bare, distorted (100) surface of cubic TaN, N atom (bonded to O, and to Ta of the surface) of intact adsorbed NO, 0.65 nm⁻² coverage / RPBE ΔSCF on r²SCAN+rVV10 geometries (remark: its lab check passed, but had no case like this; the thin slab distorts; the surface is metastable, as it has a lower form; the slab is probably too thin, so it may be 0.4 eV off; a bond of the surface opens) / BE(N 1s) relative to the Fermi edge with single-line experimental calibration 397.60 eV / N 1s CLS relative to the substrate component -0.85 eV
GeH4 on pristine rutile-type TiO2(110), coverage 0.87 per nm², reacted: split into GeH3 (on O) and H (on O), 1 Ge-H bond opened / rev-vdW-DF2//r²SCAN+rVV10 (remark: not checked against measurements; electrons probably enter the slab's conduction band, so it's sensitive to the cell and method; depends on the slab's thickness; other products may be lower) / reaction energy for chemisorption from the gas, with reaction at the surface (negative = exothermic) -0.74 eV
tetragonal SrTiO3, Re incorporated on the Ti sublattice, M_tot = 0 μ_B at q = +3, M_tot = 1 μ_B at q = +2 / HISS (remark: depends on the cell's size; may include a distortion of the host itself; such values missed their lab check) / vertical emission energy for radiative capture of an electron by the defect in charge state +3 0.74 eV / vertical photoionization energy for electron emission from charge state +2 2.85 eV / vertical emission energy for radiative hole capture at charge state +2 1.21 eV / vertical photoionization energy for hole emission from charge state +3 3.31 eV
amorphous indium gallium zinc oxide with an atomic ratio of In:Ga:Zn = 3:2:1, In atom (bonded to 6 O; 3.32 Å from the defect) at interstitial H (charge +1; as a hydroxyl; nearest metals Zn at 2.3 Å, Ga at 2.4 Å, In at 2.6 Å, Ga at 3.0 Å and In at 3.0 Å) / DFT (r2SCAN) (remark: such values missed their lab check, which had only other elements; a learned potential made the glass) / ¹¹⁵In quadrupole coupling C_Q (eQV_zz/h) 254 MHz / electric field gradient asymmetry parameter 0.17
clean surface of amorphous HfO2, etch step SF4(g) → 2 F (each on 1 Hf) + SF2 (on 1 O), with the surface's O-Hf formed, and Hf-O and Hf-O parted (SF4 breaking its S-F bond), simulation cell with a 1.19 nm² cross-section parallel to the surface / RPBE//r²SCAN+rVV10 (remark: not checked against measurements; one patch of a glass that a learned potential made) / product energy with respect to the separated reactants -2.92 eV
amorphous In-Zn oxide (In:Zn = 5:1), In atom (bonded to 5 O at 2.05 to 2.28 Å), defect-free, quenched sample 5 / HSE06 on r²SCAN geometries (remark: such values missed their lab check, which had only other elements; a learned potential made the glass) / ¹¹⁵In quadrupole coupling C_Q (eQV_zz/h) -328 MHz
diamond-cubic Ge (Fd-3m), S on Ge's site next to a vacancy of Ge, at the measured lattice, charge -1, spin 1/2, about Cs symmetry, nucleus: Ge with 4 Ge at 2.45 to 2.46 Å, 4.33 Å from the atom with the most spin, mean of 2 alike / hybrid DFT (HSE06) (remark: probably depends on the cell's size; sensitive to the k-mesh; the isotropic part lacks core polarization) / ⁷³Ge hyperfine principal value A_1 (ordered by increasing magnitude) -2.98 MHz / ⁷³Ge principal hyperfine coupling constant of intermediate magnitude -3.05 MHz / principal ⁷³Ge HFCC of greatest magnitude -6.11 MHz
corundum (Al2O3), Hf incorporated on the Al sublattice next to Hf incorporated on the Al sublattice, charge-state-specific ground-state geometry / hybrid DFT (HSE06) (remark: the spin is unsure; the supercell may bias an open shell's anisotropy; not checked against measurements) / formation energy sensitivity to equibiaxial tensile strain in the (001) plane for the defect with charge 0, ∂E_form/∂ε -536 meV/% / minimum ∂E_form/∂ε over orientations, uniaxial tension along [100] with lateral relaxation, charge state 0 -228 meV/% / highest slope of formation energy vs. tensile strain among defect orientations, uniaxial stress along [100], charge 0 -163 meV/%
Si0.5Ge0.5(100)-(2×1), with one H on each dimer atom, reaction Si-H* + Si2Cl6 → Si-Si(SiCl3)Cl2* + HCl (ligand exchange on a hydrogen-ended surface; SiCl3 = trichlorosilyl), 1.22 nm² cell / r²SCAN+rVV10 (remark: one random arrangement of the alloy) / ZPE contribution to the surface reaction barrier E_a, referenced to the adsorbed reactant -0.07 eV / ZPE correction to the transition state energy, referenced to the separated reactants -0.06 eV / ZPE(adsorbed state before reaction) − ZPE(separated reactants) 0.02 eV / zero-point energy correction to the reaction energy from the separated reactants to the separated products -0.04 eV
the reaction Ta(CH3)3Cl2* → Ta(CH2)(CH3)2Cl2* + H* on Si-terminated TaSi2(10-12) precovered with 11.8 Si per nm², 1.53 nm² cell / harmonic transition-state theory on RPBE//rev-vdW-DF2 (remark: the surface itself rearranges; only an estimate, as no saddle converged; may be too fast, as any rise to the separated fragments isn't counted) / base-10 logarithm of the reactive sticking coefficient at 300 °C -25.1
bilayer of α-In2Se3-type Al2Te3 (fourfold side up) on α-In2Se3-type Al2Te3 (fourfold side down) midway between AbBcA BcAaB and AbBcA CaBbC stacking, stacking written from the bottom layer up, anion sites capitalized / HSE06-D3(BJ) on r²SCAN+rVV10 geometries (remark: not checked against measurements; sensitive to the layer spacing, which this method didn't relax) / relative stacking energy, referenced to AbBcA BcAaB 42.56 meV per unit cell
adsorbed SiH3Cl → adsorbed SiH2Cl + adsorbed H on Ni/Si-terminated NiSi(111) bearing 1.9 acac ligands per nm², 1.54 nm² cell, acac: acetylacetonate / optB88-vdW//rev-vdW-DF2 (remark: the same calculation in rev-vdW-DF2 missed its lab check on clean surfaces' barriers; getting through the layer probably has a higher barrier) / transition-state energy relative to the adsorbed reactant 0.25 eV / reverse barrier referenced to the products adsorbed separately 1.05 eV / E_a,app (from the gas-phase reactant) -0.32 eV